Computed values

HgAsP (P4$_{1}$2$_{1}$2), (001) face by r2SCAN meta-GGA → ionization energy 4.81 eV